First-principles data

transition-state theory on HSE06-D3(BJ)//r2SCAN+rVV10 with a ωB97M-V cluster correction gives the etch step (*N)2(*NH)Si(OH) + H2O(g) → (*N)(*NH)Si(OH)2 + *NH (H2O breaking the Si-N back bond (to *N), with a neighbouring group of the surface as the proton's relay) on (0001) surface of β-Si3N4 terminated by OH (6.0 nm⁻²) and NH (6.0 nm⁻²) (supercell cross-section 1.50 nm²) (remark: r2SCAN+rVV10 missed its lab check on barriers; the saddle may be that of another motion; the surface is metastable, as it has a lower form) a log₁₀ of the barrier-crossing rate (s⁻¹ per free site) from the gas phase at 25 °C and 1 Torr of -24.4, a log₁₀ of the barrier-crossing rate (s⁻¹ per free site) from the gas phase at 250 °C and 1 Torr of -13.3, a log₁₀ of the barrier-crossing rate (s⁻¹ per free site) from the gas phase at 600 °C and 1 Torr of -7.2, a decadic logarithm of the barrier-crossing rate constant in s⁻¹ from the adsorbed state at 25 °C of -22.1, a decadic logarithm of the barrier-crossing rate constant in s⁻¹ from the adsorbed state at 250 °C of -7.5 and a decadic logarithm of the barrier-crossing rate constant in s⁻¹ from the adsorbed state at 600 °C of 0.3. PBEsol ΔSCF on r2SCAN+rVV10 geometries gives a Zn atom (in CH3O3Zn; bonded to 2 O, and to 2 O of the surface) of the adsorbed product of the step O-ZnMe* + O3 → O-Zn(OOOMe)* (earlier: ZnMe2 binds at O-H and loses Me as CH4) on α-cristobalite SiO2(101) surface with 4.9 single silanol groups per nm² (θ = 0.61 nm⁻²) (remark: its lab check passed, but had no case like this; its calibration, in a metal, may not carry over; the product may have lower forms) a Zn 2p3/2 core-level binding energy (CLBE, from the surface's pre-adsorption vacuum level, aligned to one measured peak) of 1028.10 eV. HISS predicts that Sn on Ga's site with added H near the interface of amorphous Al2O3 on β-Ga2O3(-201) (0.5 Å into the β-Ga2O3 from interface 1) (remark: one site in one model; not checked against measurements) has a dissociation energy for release of a free H atom, defect charge q = +1 in both initial and final states of 1.18 eV, a binding energy (positive if bound) relative to a free H atom (Fermi level at the VBM of β-Ga2O3) of 6.26 eV and a binding energy (positive if bound) relative to a free H atom (Fermi level at mid-gap of β-Ga2O3) of 3.58 eV. DFT-r2SCAN predicts that Sc diffusion via vacancies in Nb4N3 (No. 139) (replacing niobium, with a niobium-site vacancy as its partner) (remark: not checked against measurements; activation energies built on it missed their lab check) has a migration barrier within the (001) plane of 3.77 eV, an upper limit on the migration energy for diffusion in all three dimensions of 4.53 eV and a peak energy of the highest impurity–vacancy exchange step, measured from the most strongly bound impurity–vacancy pair of 3.77 eV. DFT-r2SCAN gives an O atom (bonded to 3 Ga; 3.58 Å from the defect) at interstitial H (charge +1; as a hydroxyl; nearest metals Ga at 2.4 Å, Ga at 2.4 Å, Ga at 2.7 Å, In at 3.1 Å and Ga at 3.1 Å) in amorphous mixed oxide of indium, gallium and zinc in the atomic proportions 1:4:1 (remark: not checked against measurements; a learned potential made the glass; without the cell's charged background, about 0.2 eV higher per unit of positive charge; with the core hole its sign may differ) an initial-state O 1s core-level shift (CLS) from the mean O binding energy in the defect-free film of 0.42 eV and a ΔE_B(O 1s, initial state) with respect to the same site in the defect-free cell of 0.04 eV. PBEsol on r2SCAN geometries gives a recoiling N atom in BN (hexagonal BN structure, bonded to 3 B, 192-atom cell at 0 K, at r2SCAN+rVV10's lattice, kicked along [-0.1 -0.52 0.62 1], 77° from pointing at a bonded neighbour, on a line that passes 1.2 Å from the B atom 3.0 Å ahead, one trajectory after a recoil of 24.8 eV) (remark: not checked against measurements) a max. PE over trajectory frames (perfect lattice taken as zero) of 18.55 eV. PBEsol on HSE06 geometries gives the (Zr_Al + S_N) complex in w-AlN (charge -1, spin 1/2, about C1 symmetry, nucleus: Al with 3 N at 1.85 to 1.87 Å and 1 S at 2.18 Å, 3.76 Å from the atom with the most spin) (remark: the ground state is unsure; the isotropic part lacks core polarization) an isotropic ²⁷Al HFCC of 36.6 MHz and a ²⁷Al anisotropic hyperfine constant b (A∥ = a + 2b) of 2.44 MHz. LAK on r2SCAN geometries predicts that a Ga atom (neighbours O at 1.84, 1.85 and 1.85 Å; H at 1.67 Å; nearest metal Zn at 2.86 Å; 1.67 Å from the defect) at an O vacancy holding one H (charge 0; as H on metal; the missing O was bonded to 2 Ga and 1 Zn; nearest metals Ga at 2.1 Å, Ga at 2.5 Å, Zn at 2.7 Å, Ga at 3.4 Å and In at 3.4 Å) in low-density a-InGaZnO4 model with ρ = 5.24 g·cm⁻³ (remark: not checked against measurements; a learned potential made the glass; the isotropic part lacks core polarization; this form is never the stable one in HSE06) has an isotropic hyperfine parameter for ⁶⁹Ga of 294 MHz, a smallest-magnitude principal component of the ⁶⁹Ga HFC tensor of 278 MHz, an intermediate-magnitude principal value of the ⁶⁹Ga hyperfine tensor of 279 MHz and a principal ⁶⁹Ga hyperfine coupling constant of largest magnitude of 324 MHz. PBE0-D3(BJ)//ωB97X-D3(BJ) predicts that the homogeneous gas-phase protolytic reaction between SnH(CH3)3 and H2 producing SnH2(CH3)2 and CH4 (remark: the same calculation in ωB97M-V missed its lab check on activation energies) has a singlet TS enthalpy relative to isolated reactants (T = 298 K) of 253.3 kJ/mol. CCSD(T)//ωB97X-D3(BJ) predicts that the homogeneous gas-phase protolytic reaction between VCl4 and N2H4 producing V(NH2NH)Cl3 and HCl (remark: the same calculation in ωB97M-V missed its lab check on transition metals' reaction enthalpies) has an enthalpy change from reactants to products at 298 K of -32.8 kJ/mol. LAK on r2SCAN geometries gives an O atom (bonded to 1 In and 2 Zn; 2.63 Å from the defect) at interstitial H (charge +1; as a hydroxyl; nearest metals Ga at 2.2 Å, Zn at 2.4 Å, Zn at 2.6 Å, Ga at 2.9 Å and In at 2.9 Å) in amorphous mixed oxide of indium, gallium and zinc in the atomic proportions 2:1:3 (remark: such values missed their lab check; a learned potential made the glass) a C_Q (e²qQ/h) of ¹⁷O of 4.39 MHz. RPBE//rev-vdW-DF2 predicts that CH3C(CH)O(a) → CH3CO(a) + CH(a) on the platinum (111) surface has an activation barrier relative to the adsorbed reactant of 1.00 eV. HISS gives the (Te_Si + S_Si) complex in diamond cubic Si (No. 227) (total spin moment of 0 μB in the +2 charge state and 1 μB in the +1 charge state) a ΔQ (+2/+1) of 0.48 amu^½ Å and a ΔR_max between charge states +2 and +1 of 0.03 Å. rev-vdW-DF2 gives SiH2I adsorbed on F-precovered (16.3 nm⁻²) Si-terminated NbSi2(10-12) (cell cross-section 1.53 nm^2) (remark: this method missed its lab check on clean surfaces; the surface itself rearranges; the layer rearranges into a higher form than its reference, and a lower one may exist; an adsorbed state may be short-lived; a bond is so stretched that an adsorbate may be little more than its pieces; the layer has a lower arrangement that the search missed; may include a further rebuilding of the surface; the clean surface was searched harder than the layer) a coverage-induced change in adsorption energy from the clean surface (positive if weaker) of 1.71 eV. r2SCAN+rVV10 on r2SCAN geometries gives interstitial Zn in amorphous WO3 (E_F at midgap) (remark: not checked against measurements; a learned potential made the glass) an equilibrium charge state of 2 e. HSE06 on r2SCAN+rVV10 geometries predicts that vacancy-compensated Ga-doped ZrO2 in the antipolar Pbca structure, 6.25% Ga on cation sites, 1.56% V_O on O sites (on a (111) polar-phase template at -2% epitaxial strain, in its own energetically favored orientation, one Zr30Ga2O63 quasirandom configuration) (remark: not checked against measurements) has a calculated E_gap (counting any defect levels) of 4.97 eV.